| Formula | Symmetry | Case | Functional | Result |
|---|---|---|---|---|
| tetragonal MnCuAl2 | P4/mmm | - | GGA-PBEsol | magnetic moment per atom 0.55 μB/atom |
| monoclinic Fe2CoNi | Cm | - | EAM (force field) | average volume per atom 11.3 Å3/atom |
| orthorhombic Sc3Co2Ge3 | Cmcm | -2% biaxial strain in the (001) plane | MACE-MPA-0 (machine-learned potential) | strain-induced change in total energy 7.869 meV/atom; mean in-plane stress (negative in compression) -3.939 GPa |
| triclinic Sn3SeO6 | P-1 | -1.6% biaxial strain in the (001) plane | rev-vdW-DF2 | me* 0.71 m_0 |